First-principles data

r²SCAN gives the (100) surface of SrAgSF (P4/nmm) (8.1 Å film) a mean NN distance of 2.464 Å, an extent of the slab's atomic coordinates along the surface normal of 6.272 Å and a separation of the closest pair of atoms of 2.354 Å.
GGA-PBEsol predicts that a (10-10) film of SnCu (about 7 Å thick, with Ta for the outermost Sn) has a mean NN distance of 2.489 Å, a geometric thickness (center to center of the outermost atoms) of 4.612 Å and a substituent–host nearest-neighbor distance in the film of 2.527 Å.
GGA-PBE gives a (100) film of WO2 (about 10 Å thick, with Se for the outermost O) a mean NN distance of 2.049 Å, a geometric thickness (center to center of the outermost atoms) of 11.62 Å and a substituent–host nearest-neighbor distance in the film of 2.515 Å.
GGA-PBE predicts that the (11$\bar{2}$0) surface plane of Al1 As1 Ga1 N1 (P3m1, #156) (7.1 Å thick film) has a mean NN distance of 2.029 Å, an extent of the slab's atomic coordinates along the surface normal of 6.742 Å and a separation of the closest pair of atoms of 1.842 Å.